Simulation summary

r²SCAN+D3(BJ) run on Ga4Al4TeSe7 [P3m1, no. 156], +1% uniaxial strain parallel to [11-20] finished: calculated energy gap = 0.99 eV
HSE12s+SOC run on LaNi2Sn [R-3m] finished: calculated energy gap = 0.00 eV
HSE06 hybrid DFT run on CsLiCdSe2 [I-4m2, no. 119] finished: calculated energy gap = 2.64 eV
r2SCAN meta-GGA run on In3Al2SbS6 [C2/m] (remark: doubtful: the gap is so narrow that the bands may be crossed or inverted) finished: calculated energy gap = 0.06 eV